formula  system  theory  remark  result
the gas-phase protolysis BBrF2 + HF → BF3 + HBr  -  r2SCAN-D4//ωB97X-D3(BJ)  -  ΔH_rxn at 298 K -79.5 kJ mol⁻¹
gas-phase reaction MoCl₃F₂ + HF → MoCl₂F₃ + HCl  -  CCSD(T)//ωB97X-D3(BJ)  the same calculation in ωB97M-V missed its lab check on transition metals' reaction enthalpies  ΔH_rxn at 298 K 1.6 kJ mol⁻¹
gas-phase ligand exchange Rh(Me-amd)(CO)2 + Si2H6 → RhH(CO)2 + CH3NC(CH3)N(CH3)SiH2SiH3  Me-amd: N,N'-dimethylacetamidinate  ωB97M-V//ωB97X-D3(BJ)  not checked against measurements  ΔH_rxn at 298 K 68.1 kJ mol⁻¹; Gibbs free energy of reaction at 100 °C and 1 bar 56.2 kJ mol⁻¹; Gibbs free energy of reaction at 200 °C and 1 bar 52.9 kJ mol⁻¹; Gibbs free energy of reaction at 300 °C and 1 bar 49.4 kJ mol⁻¹; Gibbs free energy of reaction at 400 °C and 1 bar 46.0 kJ mol⁻¹
the gas-phase abstraction Ir(Me-amd)(CO)2 + H → Ir(CH3NC(CH3)NCH2)(CO)2 + H2  Me-amd: N,N'-dimethylacetamidinate  PBE0-D3(BJ)//ωB97X-D3(BJ)  the same calculation in ωB97M-V missed its lab check on transition metals' reaction enthalpies  ΔH_rxn at 298 K -61.9 kJ mol⁻¹
gas-phase reaction HfI₄ + PH₃ → Hf(PH₂)I₃ + HI  -  ωB97M-V//ωB97X-D3(BJ)  this method missed its lab check on transition metals' reaction enthalpies  ΔH_rxn at 298 K 127.6 kJ mol⁻¹; Gibbs free energy of reaction at 100 °C and 1 bar 116.7 kJ mol⁻¹; Gibbs free energy of reaction at 200 °C and 1 bar 113.2 kJ mol⁻¹; Gibbs free energy of reaction at 300 °C and 1 bar 109.5 kJ mol⁻¹; Gibbs free energy of reaction at 400 °C and 1 bar 105.6 kJ mol⁻¹
gas-phase formation of PtHF₅ and SiF(CH₃)₃ from PtF₆ and SiH(CH₃)₃ via ligand exchange  -  r2SCAN-D4//ωB97X-D3(BJ)  not checked against measurements; a species has a lower, rearranged form; strong spin-orbit coupling is left out  ΔH_rxn at 298 K -229.3 kJ mol⁻¹
protolytic ligand substitution of YCl₃(g) with HN(CH₃)₂(g) that produces Y(N(CH₃)₂)Cl₂(g) and releases HCl(g)  -  ωB97M-V//ωB97X-D3(BJ)  this method missed its lab check on transition metals' reaction enthalpies  ΔH_rxn at 298 K 107.6 kJ mol⁻¹; Gibbs free energy of reaction at 100 °C and 1 bar 113.5 kJ mol⁻¹; Gibbs free energy of reaction at 200 °C and 1 bar 115.4 kJ mol⁻¹; Gibbs free energy of reaction at 300 °C and 1 bar 117.2 kJ mol⁻¹; Gibbs free energy of reaction at 400 °C and 1 bar 118.9 kJ mol⁻¹
gas-phase reaction TaF₅ + HBr → TaBrF₄ + HF  -  PBE0-D3(BJ)//ωB97X-D3(BJ)  the same calculation in ωB97M-V missed its lab check on transition metals' reaction enthalpies  ΔH_rxn at 298 K 29.1 kJ mol⁻¹
silylation channel of the gas-phase MoF₅ + SiHCl₃ reaction leading to Mo(SiCl₃)F₄ + HF  -  ωB97M-V//ωB97X-D3(BJ)  not checked against measurements  ΔH_rxn at 298 K 75.9 kJ mol⁻¹; Gibbs free energy of reaction at 100 °C and 1 bar 84.7 kJ mol⁻¹; Gibbs free energy of reaction at 200 °C and 1 bar 87.6 kJ mol⁻¹; Gibbs free energy of reaction at 300 °C and 1 bar 90.5 kJ mol⁻¹; Gibbs free energy of reaction at 400 °C and 1 bar 93.4 kJ mol⁻¹
homogeneous gas reaction WO₂Cl₂ + H₂S → WO(OH)(SH)Cl₂ (addition route)  -  CCSD(T)//ωB97X-D3(BJ)  not checked against measurements  ΔH_rxn at 298 K -2.2 kJ mol⁻¹
gas-phase protolysis of the iridium precursor Ir(acac)(cod) by HCOOH to give Ir(HCOO)(cod) + Hacac (enol)  Hacac: acetylacetone (enol), acac: acetylacetonate, cod: 1,5-cyclooctadiene  ωB97M-V//ωB97X-D3(BJ)  this method missed its lab check on transition metals' reaction enthalpies  ΔH_rxn at 298 K 49.9 kJ mol⁻¹; Gibbs free energy of reaction at 100 °C and 1 bar 42.9 kJ mol⁻¹; Gibbs free energy of reaction at 200 °C and 1 bar 40.6 kJ mol⁻¹; Gibbs free energy of reaction at 300 °C and 1 bar 38.3 kJ mol⁻¹; Gibbs free energy of reaction at 400 °C and 1 bar 36.0 kJ mol⁻¹
gas-phase ligand exchange Pt(CH₃)₂(1,5-cyclooctadiene) + SiH(CH₃)₃ → PtH(CH₃)(1,5-cyclooctadiene) + Si(CH₃)₄  cod: 1,5-cyclooctadiene  r2SCAN-D4//ωB97X-D3(BJ)  not checked against measurements  ΔH_rxn at 298 K -41.1 kJ mol⁻¹
gas-phase ligand exchange ZnCl2 + Al(N(CH3)2)3 → Zn(N(CH3)2)Cl + Al(N(CH3)2)2Cl  -  ωB97M-V//ωB97X-D3(BJ)  not checked against measurements  ΔH_rxn at 298 K 33.3 kJ mol⁻¹; Gibbs free energy of reaction at 100 °C and 1 bar 19.0 kJ mol⁻¹; Gibbs free energy of reaction at 200 °C and 1 bar 15.4 kJ mol⁻¹; Gibbs free energy of reaction at 300 °C and 1 bar 11.8 kJ mol⁻¹; Gibbs free energy of reaction at 400 °C and 1 bar 8.4 kJ mol⁻¹
protolytic ligand substitution of MoBr₄(g) with CH₃CH(CH₃)OH(g) that produces Mo(CH₃CH(CH₃)O)Br₃(g) and releases HBr(g)  -  r2SCAN-D4//ωB97X-D3(BJ)  the same calculation in ωB97M-V missed its lab check on transition metals' reaction enthalpies  ΔH_rxn at 298 K 10.8 kJ mol⁻¹
the gas-phase reaction Ru(chd)(CO)2 + cyclo[NHSiH2NHSiH2] → RuH(cyclo[NSiH2NHSiH2])(chd)(CO)2  second reactant: a molecular model of a silazane ring of two Si; surface modeled: silicon nitride; chd: 1,3-cyclohexadiene  r2SCAN-D4//ωB97X-D3(BJ)  not checked against measurements; the pair has a much lower bound form, so the molecule may stay on the site instead; a structure keeps a stray imaginary mode  ΔH_rxn at 298 K 14.1 kJ mol⁻¹
vapor-phase conversion of Pt(CH₃)₂(CO)₂ into PtH(CH₃)₂I(CO)₂ via HI oxidative addition  -  r2SCAN-D4//ωB97X-D3(BJ)  the same calculation in ωB97M-V missed its lab check on transition metals' reaction enthalpies; the path may end in a higher isomer of the product  ΔH_rxn at 298 K -19.3 kJ mol⁻¹
gas-phase reaction SiF₃NH₂ + NH₃ → SiF₂(NH₂)₂ + HF  -  CCSD(T)//ωB97X-D3(BJ)  -  ΔH_rxn at 298 K 73.6 kJ mol⁻¹
vapor-phase conversion of RhH(CO)₃ into RhH₂(SH)(CO)₃ via H₂S oxidative addition  -  ωB97M-V//ωB97X-D3(BJ)  this method missed its lab check on transition metals' reaction enthalpies; the path may end in a higher isomer of the product  ΔH_rxn at 298 K -11.8 kJ mol⁻¹; Gibbs free energy of reaction at 100 °C and 1 bar 46.3 kJ mol⁻¹; Gibbs free energy of reaction at 200 °C and 1 bar 62.1 kJ mol⁻¹; Gibbs free energy of reaction at 300 °C and 1 bar 77.9 kJ mol⁻¹; Gibbs free energy of reaction at 400 °C and 1 bar 93.5 kJ mol⁻¹
gas-phase reaction Ru(cyclo[CHCHCHCHN])(EtCp) + C6H5OH → Ru(OC6H5)(cyclo[CHCHCHCHN]) + EtCpH  second reactant: a molecular model of a phenolic hydroxyl; surface modeled: an oxidised carbon mask, or a resist; EtCpH: 1-ethylcyclopentadiene  r2SCAN-D4//ωB97X-D3(BJ)  not checked against measurements; the new group bends back onto the metal, which a surface may not allow  ΔH_rxn at 298 K 215.7 kJ mol⁻¹
gas-phase insertion pathway from RuCl₂(CO)₃ + SiCl₂ to Ru(SiCl₃)Cl(CO)₃  -  PBE0-D3(BJ)//ωB97X-D3(BJ)  the same calculation in ωB97M-V missed its lab check on transition metals' reaction enthalpies  ΔH_rxn at 298 K -293.0 kJ mol⁻¹
vapor-phase conversion of Ir(CH₂CHCH₂)(CO)₃ into IrH₂(CH₂CHCH₂)(CO)₃ via H₂ oxidative addition  -  ωB97M-V//ωB97X-D3(BJ)  this method missed its lab check on transition metals' reaction enthalpies  ΔH_rxn at 298 K -17.4 kJ mol⁻¹; Gibbs free energy of reaction at 100 °C and 1 bar 20.9 kJ mol⁻¹; Gibbs free energy of reaction at 200 °C and 1 bar 31.8 kJ mol⁻¹; Gibbs free energy of reaction at 300 °C and 1 bar 42.9 kJ mol⁻¹; Gibbs free energy of reaction at 400 °C and 1 bar 54.1 kJ mol⁻¹
gas-phase reaction Rh(C₂H₄)(acac) + CH₃OH → RhH(C₂H₄)(CH₃O)(acac)  acac: acetylacetonate  r2SCAN-D4//ωB97X-D3(BJ)  the same calculation in ωB97M-V missed its lab check on transition metals' reaction enthalpies  ΔH_rxn at 298 K -70.2 kJ mol⁻¹
gas-phase insertion pathway from Sn(CH₃)₄ + GeH₂ to Sn(GeH₂CH₃)(CH₃)₃  -  PBE0-D3(BJ)//ωB97X-D3(BJ)  -  ΔH_rxn at 298 K -215.3 kJ mol⁻¹
the gas-phase protolysis GeH4 + (CH3)3CNH2 → GeH3NHC(CH3)3 + H2  -  PW6B95-D3(BJ)//ωB97X-D3(BJ)  -  ΔH_rxn at 298 K 13.7 kJ mol⁻¹